At the LC-ωPBE-D3(BJ)/SMD//B3LYP-D4 level, aqueous-phase scission of the hafnium–oxygen bond in Hf(OH)3-OHf(OH)3 (a molecular model for HfO2) by the HF2⁻ ion (no further explicit waters, etchant at 1 mol/L, a path on which the metal first binds the new group) (remark: this method missed its lab check; a lower path may exist; the metal has fewer neighbors than in many solids, so may react far more easily than its film; the metal may hold too few waters; with so few waters the barrier may be far off; ωB97M-V's barriers on metals are below measured ones; forms with a further bridge, which can be much lower, were left out) shows a common logarithm of the transition-state theory (TST) rate per bond per second in 1 molar etchant at 25 °C of 2.3.
According to r2SCAN-D4/SMD//B3LYP-D4, the aqueous Si–Ge oxidation reaction between Cl2 and the SiH2(GeH3)–GeH3 molecular cluster model of SiGe (one-step oxidation pathway at c_etchant = 1 M, model with 3 additional explicit H₂O) (remark: this method missed its lab check; the change with temperature is unreliable; ωB97M-V's barriers for Ge and SiGe are far above those from measured etch rates) has a common logarithm of the transition-state theory (TST) rate per bond per second in 1 molar etchant at 80 °C of 1.3.
According to LC-ωPBE-D3(BJ)/SMD//B3LYP-D4, the two-HF pathway for Si–O cleavage in the Si(OSiH3)2(OH)-OH model of SiO2 in aqueous solution (extra explicit H2O: 3, etchant: 1 mol/L, preassociated, mechanism: associative) (remark: this method missed its lab check; the change with temperature is unreliable) has a decadic logarithm of the Eyring–Polanyi rate per bond in s⁻¹ at 80 °C with the pre-formed etchant complex at 1 mol dm⁻³ of 1.3.
According to r2SCAN-D4/SMD//B3LYP-D4, the aqueous cleavage of the Si-O bond of Si-OH at a bridgehead of the cage Si(OSiH2O)3SiH (a cluster model of SiO2) by water (helped by H3PO4) (3 further explicit waters, etchant at 1 mol/L, associative path) (remark: this method missed its lab check; the change with temperature is unreliable) has a common logarithm of the transition-state theory (TST) rate per bond per second in 1 molar etchant at 80 °C of 1.3 and a common logarithm of the transition-state theory (TST) rate per bond per second in 1 molar etchant at 160 °C of 1.3.
According to DLPNO-CCSD(T)/CBS//B3LYP-D4 plus ωB97M-V/SMD solvation, Si-Si bond cleavage in Si(SiH3)F2-SiH3 (a cluster model of silicon) by HF2⁻ in aqueous solution (no additional explicit H2O molecules, 1 mol/L etchant, associative route) (remark: this method missed its lab check; the change with temperature is unreliable; with so few waters the barrier may be far off) has a common logarithm of the transition-state theory (TST) rate per bond per second in 1 molar etchant at 80 °C of 3.6.
According to r2SCAN-D4/SMD//B3LYP-D4, aqueous-phase scission of the germanium–silicon bond in GeH2(SiH3)-SiH3 (a molecular model for SiGe) by the HF2⁻ ion (etchant 1 mol dm⁻³, 1 additional explicit solvent water, direct route with no adduct) (remark: this method missed its lab check; the change with temperature is unreliable; with so few waters the barrier may be far off; ωB97M-V's barriers for Ge and SiGe are far above those from measured etch rates) has a common logarithm of the transition-state theory (TST) rate per bond per second in 1 molar etchant at 80 °C of -10.8.
At the ωB97M-V/C-PCM//B3LYP-D4 level, HF-induced Si–H bond breaking in the SiGe model cluster SiH(GeH3)(OH)–H in water (1 M etchant, 3 more waters treated explicitly, associative channel) (remark: this method missed its lab check; the change with temperature is unreliable) shows a common logarithm of the transition-state theory (TST) rate per bond per second in 1 molar etchant at 80 °C of 0.6.
At the ωB97M-V/C-PCM//B3LYP-D4 level, GeH(SiH3)2-H + H2O2 + F⁻ in water, oxidation at the Ge-H bond (cluster model of SiGe) (microsolvated by 3 additional waters, 1 M etchant with its components preassociated, oxidation in a single step) (remark: this method missed its lab check; the change with temperature is unreliable; B3LYP-D4 and ωB97M-V disagree, so the saddle may be misplaced; probably too high, as this functional overestimates saddles with a long O-O bond; ωB97M-V's barriers for Ge and SiGe are far above those from measured etch rates) shows a decadic logarithm of the Eyring–Polanyi rate per bond in s⁻¹ at 80 °C with the pre-formed etchant complex at 1 mol dm⁻³ of -13.4.